First-principles data

CuTa3 (3 2 1) surface [No. 223] | r²SCAN | surface energy γ 2.51 J m⁻²
Cd5MgCa2BaAsP5 [No. 8] | DD-r2SCANH with spin-orbit coupling | offset of the lowest direct gap above the band gap computed with DD-r²SCANH 0.00 eV
AlGaNb2Ti4H2 (2 2 1) surface [No. 5] | r²SCAN | surface energy γ 1.97 J m⁻²
Y2LaCa3Se2S3I2 [No. 160] | r2SCAN+rVV10, from the optical spectrum | plasma frequency of the Drude term 2.86 eV